Crystal	Symmetry	Case	Functional	Remark	Result
reaction RhH(CO)₂(g) → Rh(CO)₂(g) + H(g)	-	-	PBE0-D3(BJ)//ωB97X-D3(BJ)	not checked against measurements	bond dissociation energy (BDE) at 0 K 2.78 eV
reaction AlH(N(CH3)2)* → Al(N(CH3)2)* + H* on Al-terminated γ-TiAl(110)	-	-	harmonic transition-state theory on RPBE//rev-vdW-DF2	no saddle, as the path falls straight to the products	lg(k_fwd/s⁻¹) at 200 °C 7.7; lg(k_fwd/s⁻¹) at 300 °C 8.5; lg(k_fwd/s⁻¹) at 400 °C 9.0; lg(k_rev/s⁻¹) at 300 °C, site-normalised, unit coverages 8.9
low-cristobalite SiO₂(101) carrying 4.9 single silanol (≡Si–OH) sites per nm²	-	etch step (*O)3ZrF + HF(g) → (*O)2ZrF2···*OH (HF adding across the Zr-O back bond; Zr in place of the reacting Si atom), lateral cell size: 1.63 nm²	r²SCAN+rVV10	-	shift in the cell's outward dipole moment in the adsorbed-product state, referenced to the surface before the step -0.19 e Å
a-InGaZnO₄ with 6.9 OH/nm²	-	etch step *In + *OH + HCl(g) → *In-Cl + H2O(g) (HCl turning OH into H2O, with its Cl going to In), in-plane supercell area: 1.16 nm2	ωB97M-V//r²SCAN+rVV10	not checked against measurements; one patch of a glass that a learned potential made; the surface is metastable, as it has a lower form	initial-state adsorption energy E_ads (negative values indicate binding) -0.38 eV; reaction energy from the separated reactants to the separated products -1.07 eV; E(adsorbed products) − E(separated reactants) -1.48 eV; desorption energy of the product molecule 0.40 eV
amorphous In-Ga-Zn oxide (In:Ga:Zn = 1:3:6)	-	O atom (bonded to 1 Ga and 3 Zn; 3.18 Å from the defect) at an O vacancy holding one H (charge +1; as H on metal; the missing O was bonded to 1 Ga and 3 Zn; nearest metals Ga at 1.7 Å, Zn at 2.1 Å, Zn at 2.4 Å, Zn at 2.8 Å and Zn at 3.3 Å)	LAK on r²SCAN geometries	such values missed their lab check; a learned potential made the glass	¹⁷O quadrupole coupling constant (C_Q) -2.94 MHz
a-HfO₂ (6.7 OH/nm²)	-	reaction O-H* + MoCl5 → O-MoCl4* + HCl, 1.19 nm² periodic slab model	r²SCAN+rVV10	one patch of a glass that a learned potential made; the saddle may be that of another motion	H–Cl separation at the saddle point for the bond that forms 1.29 Å; Mo–O separation at the saddle point for the bond that forms 1.71 Å; d_TS(O–H) of the bond cleaved in the reaction 2.71 Å; lower bound on the saddle-point imaginary frequency 203 cm⁻¹
clean tungsten (110) surface	-	reaction Mo(CO)6 → Mo(CO)5* + CO* at a full inhibitor layer of pyridine (bound by pyridine → C5H4N* + ½ H2; 4.7 per nm²), less one molecule per cell,, 10 Pa gas pressure, 1.48 nm² cell	transition-state theory on r²SCAN+rVV10	not checked against measurements; from a constrained structure, not a true saddle; other bonds change too; the inhibitors move aside, over an unknown barrier; the top may be a constrained point on the way into the layer; with estimated vibrations	lg(r_net / s⁻¹) per site, competing pathways excluded, T = 150 °C 3.6; lg(r_net / s⁻¹) per site, competing pathways excluded, T = 250 °C 2.5; lg(r_net / s⁻¹) per site, competing pathways excluded, T = 350 °C 1.7
the reaction 4 RuAl(s) + Ru(acac)3(g) → 2 Al2O3(s) + 5 Ru(s) + 39/4 C(s) + 21/4 CH4(g)	-	acac: acetylacetonate	RPBE//rev-vdW-DF2	this method missed its lab check, putting depositions too far uphill	ΔE_elec of reaction -15.90 eV; ΔG_rxn (200 °C, each gas at 1 bar) -17.81 eV; ΔG_rxn (300 °C, each gas at 1 bar) -18.13 eV; ΔG_rxn (400 °C, each gas at 1 bar) -18.42 eV
wurtzite AlN alloyed with B at 25% of cation sites, where B-containing and B-free basal cation planes alternate	-	σ = 0, Al₃₆B₁₂N₄₈ cell, uniform +P → layered hexagonal → −P switching	DFT-r2SCAN	not checked against measurements	barrier height for polarization switching 353.0 meV per formula unit; energy of the polarization-reversed state with respect to the starting state, for a fixed dopant arrangement 0.0 meV per formula unit
amorphous In-Ga-Zn oxide (In:Ga:Zn = 10:1:1)	-	H atom (neighbours In at 1.82 Å (which has 5 O), In at 2.15 Å (5 O); nearest O at 2.75 and 2.76 Å) at interstitial H (charge -1; as H on metal; nearest metals In at 1.8 Å, In at 2.1 Å, In at 2.9 Å, In at 2.9 Å and In at 3.2 Å)	DFT-r2SCAN	such values missed their lab check, which had only other elements; a learned potential made the glass; usually not the lowest form at this charge	nuclear quadrupole coupling constant C_Q of ²H 0.051 MHz; electric field gradient asymmetry parameter 0.29
single H2O inserted into amorphous In-Ga-Zn oxide (2:1:1 cation ratio) as an intact molecule or an OH pair	-	at a site beside a void where it rests at charge 0 as two hydroxyls, with O bonded to Ga at 1.86 Å, Zn at 1.95 Å, and O bonded to Ga at 2.03 Å, Zn at 2.05 Å, In at 2.21 Å	DFT-r2SCAN	a learned potential made the glass; not checked against measurements, and a related check on crystals missed; one site in one model	energy of two hydroxyls relative to the intact molecule -0.66 eV
gas-phase dissociative ionization e⁻ + Zr(MeCp)2(OMe) → Zr(MeCp)2⁺ + OCH3 + 2 e⁻	-	-	B2GP-PLYP-D3(BJ)//ωB97X-D3(BJ)	not checked against measurements	reaction threshold energy from thermochemistry at 0 K 9.93 eV
gaseous Ni(OMe)2⁺	-	quartet, cation of: dimethoxonickel	ωB97X-D3(BJ)	a ground state's spin is unsure	charge on the Ni atom from Hirshfeld population analysis (HPA) 0.66 e; least positive Hirshfeld partial charge on a methoxide ligand 0.12 e; max q_Hirshfeld(OMe ligand) 0.22 e; Hirshfeld spin density on Ni 1.61; min. Hirshfeld spin population of one OCH3 group 0.62; maximum Hirshfeld spin population on a single methoxide ligand 0.77
free-standing ZrO₂ slab (parent phase: tetragonal P42/nmc, orientation: (110), cation layers: 6)	-	indexing cell 3.6 Å × 3.6 Å × 5.2 Å, O-to-NH substitution density of 1 per 26 Å² per side	one-shot HSE06 on r²SCAN+rVV10 orbitals and geometries	not checked against measurements; it may have no barrier to the lower form; sensitive to the arrangement of H; only metastable; the k-mesh can miss a band edge	mean IE of the two faces 6.33 eV; E_vac − E_CBM averaged over both faces 2.48 eV; calculated bandgap energy (counting any surface states) 3.9 eV
cubic BN	-	lanthanum atom occupying a boron lattice site (La_B), charge-neutral	PBEsol (partly with r²SCAN force constants) + T-matrix	not checked against measurements; from a small supercell, whose images affect the defect strongly	ν_res for phonon scattering 4.4 THz
gas-phase dissociative ionization e⁻ + GaMe2(OAc) → GaMe(OAc) + CH3⁺ + 2 e⁻	-	-	ωB97M-V//ωB97X-D3(BJ)	not checked against measurements	reaction threshold energy from thermochemistry at 0 K 13.08 eV
the reaction cyclo[CCH2CH2CHCHCH2CH2CH]* → cyclo[CCCH2CH2CHCHCH2CH2]* + H* on Ru(0001)	-	-	harmonic transition-state theory on r²SCAN+rVV10//rev-vdW-DF2	the same calculation in rev-vdW-DF2 missed its lab check on barriers	lg(k_fwd/s⁻¹) at 200 °C 13.0; lg(k_fwd/s⁻¹) at 300 °C 13.1; lg(k_fwd/s⁻¹) at 400 °C 13.1; lg(k_rev/s⁻¹) at 300 °C, site-normalised, unit coverages 7.1
gaseous TiH2F	-	name: fluorodihydridotitanium	binary-encounter-Bethe (BEB) theory on Hartree-Fock orbitals with an ωB97M-V threshold	not checked against measurements; Hartree-Fock's electronic state may differ from DFT's; an electronic state is unsure	total electron ionization cross section at 10 eV 0.0648 Å²; total electron ionization cross section at 12 eV 0.279 Å²; total electron ionization cross section at 15 eV 0.968 Å²; total electron ionization cross section at 20 eV 2.10 Å²; total electron ionization cross section at 30 eV 3.72 Å²; total electron ionization cross section at 50 eV 4.93 Å²
clean, distorted cubic TaN(100) surface	-	O atom (bonded to Ta of the surface) of reacted N2O (split into N2 (on Ta) and O (on Ta)), surface concentration Γ = 0.65 nm⁻²	r²SCAN on r²SCAN+rVV10 geometries	the thin slab distorts; the surface is metastable, as it has a lower form; other products may be lower	ground-state Bader charge of O -0.95 e; Bader charge of O with the core hole (hole charge included) -0.62 e; gain in QTAIM electron population of the adsorbate due to the core hole (exaggerates the charge transfer) 0.72
amorphous indium gallium zinc oxide with an atomic ratio of In:Ga:Zn = 3:1:2	-	In atom (bonded to 5 O at 2.06 to 2.30 Å), pristine, quenched model 3	LAK on r²SCAN geometries	such values missed their lab check, which had only other elements; a learned potential made the glass	¹¹⁵In NQCC (C_Q) 172 MHz
Y in place of Zr paired with a vacancy of O at the 180° domain wall on (100) in polar orthorhombic (Pca21) ZrO2	-	with the tetragonal pattern kept and the polar layers in register, charge +1, defect at (0, 0, 0) and (0.25, -0.25, 0.25) of the non-polar parent's cell, 3-fold O site, one defect per 51 Å² of wall, wall moving with oxygen staying in its cation tetrahedron	r²SCAN on r²SCAN+rVV10 geometries	not checked against measurements; depends on the cell's width	clean-wall barrier for an equal wall area 0.182 eV
amorphous InGaZnO₄ with an amorphous SiO₂ overlayer	-	Si atom (bonded to 4 O at 1.61 to 1.65 Å; 0.2 Å into the amorphous SiO2 from the interface) in a stack	HSE06 ΔSCF	atoms' shifts narrowly missed their lab check; one small model of the interface; the frozen core made Si's shifts 12% too large in test molecules	Si 2p binding energy shift relative to the average inside the amorphous SiO₂ -0.15 eV
the gas-phase ion-pair formation e⁻ + BiI → Bi⁺ + I⁻ + e⁻	-	-	CCSD(T)//ωB97X-D3(BJ)	not checked against measurements; an atom's spin-orbit lowering may be too small	reaction threshold energy from thermochemistry at 0 K 6.29 eV
zinc-blende GaSb	-	phosphorus atom occupying an antimony lattice site (P_Sb), charge-neutral	DFT-PBEsol	the host's gap nearly or wholly closes in this functional	force constant k of the P–Ga stretch (4 nearest Ga atoms) 4.6 eV/Å²
the gas-phase dissociative electron attachment e⁻ + SiMe(OEt) → SiMe + OEt⁻	-	-	CCSD(T)//ωB97X-D3(BJ)	not checked against measurements	reaction threshold energy from thermochemistry at 0 K 3.10 eV
interstitial H near the interface of HfO2/SiO2 on Si(110)	-	0.1 Å into the amorphous SiO2 from interface 3, the second interface of SiO2 with HfO2, bonded to 1 O at charge +1, bonded to 2 Hf at charge -1	DFT-HSE06	one site in one model; this method missed its lab check	defect level (+1/-1) above E_V of silicon 1.10 eV; separation of the Si conduction-band bottom from the +1/-1 charge-state transition level, E_CBM − ε 0.02 eV; defect level (+1/-1) above E_V of a-HfO₂ 3.69 eV; trap depth below the conduction band of amorphous HfO₂, +1/-1 transition 1.86 eV; defect level (+1/-1) above E_V of a-SiO₂ 4.35 eV; trap depth below the conduction band of amorphous SiO₂, +1/-1 transition 3.12 eV
Hf in place of one Ir atom in the top plane of the stepped Ir(211) surface	-	-	rev-vdW-DF2	this method missed its lab check on pure metals	E_sub (Hf replacing Ir, solid Hf and Ir as references) -2.92 eV; segregation energy E_seg with respect to the same type of site at a depth of 4.6 Å (negative if this site is favoured) -0.65 eV
clean Si(001)-(2×1) apart from the reaction site	-	reaction I* + H* → HI(g) (recombinative desorption) at neighbouring atoms of two dimers in one row (Si-I and Si-H), 2.36 nm² simulation cell	RPBE//r²SCAN+rVV10	not checked against measurements; a bare dimer is flat rather than buckled in some state; the reference surface relaxed to a lower form	reaction energy including product desorption 2.06 eV
reaction ZrCl3* → ZrCl2* + Cl* on Si-terminated ZrSi2(021) (axes c < a < b)	-	-	optB88-vdW//rev-vdW-DF2	the same calculation in rev-vdW-DF2 missed its lab check	activation energy (E_a) relative to the adsorbed reactant state 0.94 eV
amorphous indium gallium zinc oxide with an atomic ratio of In:Ga:Zn = 1:3:2	-	12 O atoms (those within 4 Å of the defect) at an O vacancy holding one H (charge -1; as H on metal; the missing O was bonded to 1 In and 3 Ga; nearest metals Ga at 1.8 Å, Ga at 2.2 Å, In at 2.2 Å, Ga at 2.4 Å and Ga at 3.0 Å)	DFT-r2SCAN	not checked against measurements; a learned potential made the glass; metals trap two of the electrons, and in HSE06 such forms are almost never as stable as charge +1; includes a lasting rearrangement of the glass; without the cell's charged background, about 0.2 eV higher per unit of positive charge	mean initial-state O 1s core-level shift (CLS) in binding energy vs. the same atoms without the defect -0.12 eV
3C-SiC	F4̄3m	rhodium atom occupying a carbon lattice site (Rh_C), q = +1, n_def = 1 × 10²⁰ cm⁻³, no scattering by free carriers	HSE06 (partly with r²SCAN force constants) + T-matrix and Boltzmann transport	the same calculation in r2SCAN missed its lab check on dopants that give free carriers; the defect's scattering is probably a little low; from a small supercell, whose images affect the defect strongly	defect contribution to the mean phonon scattering rate at 2 THz 4.0 ns⁻¹; defect contribution to the mean phonon scattering rate at 3 THz 370 ns⁻¹; defect contribution to the mean phonon scattering rate at 4 THz 18 ns⁻¹; defect contribution to the mean phonon scattering rate at 6 THz 32 ns⁻¹; defect contribution to the mean phonon scattering rate at 8 THz 100 ns⁻¹; defect contribution to the mean phonon scattering rate at 12 THz 110 ns⁻¹
nitrided SiO2 on Si(110)	-	Si dangling bond (backed by three Si, a centre of the Pb family) near the interface, 0.8 Å into the Si from interface 1	HISS	one site in one model; the same calculation in HSE06 failed its lab check	defect level (+1/0) above E_V of silicon 0.18 eV; defect level (0/-1) above E_V of silicon 1.31 eV